DFT results

HSE06 hybrid DFT predicts that SnSi2Ge3C2 [Pmm2] (remark: doubtful: it includes the strain energy of another functional's geometry) has a SnSi$_5$C$_2$–SnGe$_5$C$_2$ mixing energy (Pmm2 endmembers as reference) of 9.790 meV per atom. DFT (PBEsol) gives SnSiGe$_4$C$_2$ [Pm] (remark: doubtful: the cell and its end members may not have kept one structure) a SnSi$_5$C$_2$–SnGe$_5$C$_2$ mixing energy (Pmm2 endmembers as reference) of 0.139 meV per atom.